Within r2SCAN with HSE06 band edges, the point defect Er$_\text{Al}$ in Al$_3$InP$_4$ in #215 (an ordered alloy) is found to have an only stable charge state of 0.00 e.